First-principles data

Within GGA-PBEsol, rhombohedral FeBiO3 in R3c, no. 161 (-1.5% biaxial strain in the (0001) plane, other dimensions held) (remark: not the ground state) is found to have an average nearest-neighbor distance ⟨dNN⟩ of 2.012 angstrom, a shortest Fe–neighbor distance in the first coordination shell of 1.921 angstrom and a distance from Fe to its farthest first-shell neighbor of 1.956 angstrom.
Within PW91, hexagonal MoRuCN in P-6m2, no. 187 is found to have a theoretical VBM–CBM gap of 0.00 eV.
Within DFT-LDA, monoclinic V2Mo2S7Se in Pm, no. 6 (remark: doubtful: it includes the strain energy of another functional's geometry) is found to have a formation energy per atom of -1.04 eV/atom.
A 2D slab of Bi2SSeTe (-1.5% biaxial strain in its plane) was studied in PET-OMat-S (machine-learned potential) (remark: without LO-TO splitting), where its highest Γ-point phonon frequency equals 226 cm⁻¹.
tetragonal VTaC2 in P4/mmm, no. 123 was studied in GGA-PBE, where its DOS near EF (about ±0.2 eV) equals 0.511 states/eV per atom, its mean Fermi velocity ⟨vF⟩ equals 5.123 10⁵ m/s, its modulus of rigidity (Hill average) equals 214.1 GPa, its VRH Young's modulus equals 521.5 GPa, its elastic stiffness coefficient c11 equals 587.8 GPa and its elastic stiffness coefficient c12 equals 220.3 GPa.
Within GGA-PBE, monoclinic Ni2Pt2GeSi3 in Pm, no. 6 is found to have an average volume per atom of 14.2 Å³/atom.
tetragonal HgMgS2 in P-4m2, no. 115 (-3.6% biaxial strain in the (001) plane, other dimensions held) was studied in GGA-PBEsol (remark: without LO-TO splitting), where its highest Γ-point phonon frequency equals 395 cm⁻¹.
Within MACE-MPA-0 (machine-learned potential), trigonal Co3Ni2Ru in P3m1, no. 156 (remark: without LO-TO splitting) is found to have a highest Γ-point phonon frequency of 256 cm⁻¹.